Calculated properties

Formula & Symmetry & Functional & Result \\
\hline
Ir$_{5}$La$_{12}$Rh$_{2}$ & C2/m & r²SCAN & La 5d contribution to N(E$_{F}$) in states per eV per La atom 0.84; La 4f contribution to N(E$_{F}$) in states per eV per La atom 0.074; Rh 4d contribution to N(E$_{F}$) in states per eV per Rh atom 0.13; Ir 5d contribution to N(E$_{F}$) in states per eV per Ir atom 0.17 \\
Al$_{2}$OTi$_{3}$ & P4$_{1}$32 & r²SCAN & Ti 3d contribution to N(E$_{F}$) in states per eV per Ti atom 0.61; Al 3p contribution to N(E$_{F}$) in states per eV per Al atom 0.095; O 2p contribution to N(E$_{F}$) in states per eV per O atom 0.047 \\
AcCl$_{8}$Na$_{2}$Np & P2/m & r2SCAN+rVV10 & Np local moment 3.76 μB \\
AgAlSc$_{3}$ & Cmcm & r²SCAN & plasma frequency ω$_{p}$ 2.72 eV; rms electron group velocity at E$_{F}$ 2.89 ×10⁵ m/s; λ × ρ$_{0}$ 21.9 ×10⁻¹⁶ Ω m²; minimum unscreened plasma frequency 1.83 eV; maximum plasma energy ħω_p 3.07 eV; ρλ product along the best axis 17.9 ×10⁻¹⁶ Ω m² \\